[r2SCAN] FeCo₂PdB₄ (P1̄, no. 2) (remark: doubtful: it includes the strain energy of another functional's geometry): energy of mixing from CoPdB2 and FeCoB2 in the P21/c structure = 16.98 meV/atom